Calculated properties

[r2SCAN+rVV10] F-terminated amorphous SiO2 (4.1 F nm⁻²), aniline adsorbed, 1.45 nm² supercell (remark: one patch of a glass that a learned potential made; the slab has a lower form): change in the surface-normal dipole moment per cell on adsorption, positive if its positive end is on the vacuum side = 0.18 e Å, ΔE_ZPE of adsorption = 0.03 eV, harmonic-limit adsorption entropy at 250 °C, 1 bar = -169 J/(mol K)